Formula; Case; Theory; Remark; Upper-bound log10 k(p→∞) at 200 °C, with k in s⁻¹; Upper-bound log10 k(p→∞) at 300 °C, with k in s⁻¹; Upper-bound log10 k(p→∞) at 400 °C, with k in s⁻¹
gas-phase reaction Mo(C6H6)(CO)3 → Mo(C6H6)(CO)2 + CO; -; a collision-limit estimate on ωB97M-V//PBE0-D3(BJ); not checked against measurements; -3.9; 0.0; 2.7
gas-phase reaction Sc(tBu)3 → Sc(tBu)2 + tBu; -; a collision-limit estimate on PBE0-D3(BJ); not checked against measurements; -6.1; -1.5; 1.8
gas-phase reaction [Hf(OiPr)4]2 → 2 Hf(OiPr)4; -; a collision-limit estimate on ωB97M(2)//PBE0-D3(BJ); not checked against measurements; 6.0; 9.3; 11.5
gas-phase reaction Sn(OiPr)2 → Sn(OiPr) + OiPr; -; a collision-limit estimate on r2SCAN-D4//PBE0-D3(BJ); not checked against measurements; -17.5; -10.9; -6.4
the gas-phase reaction W(C6H6)(CO)3 → W(C6H6)(CO)2 + CO; -; a collision-limit estimate on PBE0-D3(BJ); "not checked against measurements; a ground state's spin is unsure"; -11.3; -6.2; -2.6
gas-phase reaction HfF4(PMe3) → HfF4 + PMe3; -; a collision-limit estimate on ωB97M-V//PBE0-D3(BJ); not checked against measurements; 8.1; 9.8; 11.0
the gas-phase reaction WF5 → WF4 + F; -; a collision-limit estimate on ωB97M-V//PBE0-D3(BJ); not checked against measurements; -32.9; -24.3; -18.3
gas-phase reaction MgCl(OH) → MgCl + OH; -; a collision-limit estimate on ωB97M-V//PBE0-D3(BJ); not checked against measurements; -33.2; -24.5; -18.4
gas-phase reaction AsH2(SH) → AsH2 + SH; -; a collision-limit estimate on PBE0-D3(BJ); not checked against measurements; -11.1; -6.2; -2.7
gas-phase reaction VCl4 → VCl3 + Cl; -; a collision-limit estimate on ωB97M-V//PBE0-D3(BJ); "not checked against measurements; unsure, as CCSD(T) disagrees"; -13.1; -7.8; -4.1
gas-phase reaction [BeH2]2 → 2 BeH2; -; a collision-limit estimate on CCSD(T)//PBE0-D3(BJ); not checked against measurements; 1.7; 4.2; 6.0
the gas-phase reaction GaCl2(Me-amd) → GaCl2 + Me-amd; Me-amd: N,N'-dimethylacetamidinato; a collision-limit estimate on CCSD(T)//PBE0-D3(BJ); "not checked against measurements; the program warned about an electronic state"; -28.4; -20.0; -14.1
gas-phase reaction SeCl(OEt) → SeCl + OEt; -; a collision-limit estimate on PBE0-D3(BJ); not checked against measurements; -5.4; -1.2; 1.7
gas-phase reaction SnCl(NMe2)3 → Sn(NMe2)3 + Cl; -; a collision-limit estimate on CCSD(T)//PBE0-D3(BJ); not checked against measurements; -23.7; -16.6; -11.5
gas-phase reaction TaCl4(acac) → TaCl4 + acac; acac: acetylacetonato; a collision-limit estimate on CCSD(T)//PBE0-D3(BJ); not checked against measurements; -24.8; -16.8; -11.2
gas-phase reaction Ta(NtBu)H3 → Ta(NtBu)H2 + H; -; a collision-limit estimate on ωB97M(2)//PBE0-D3(BJ); not checked against measurements; -20.1; -13.5; -9.0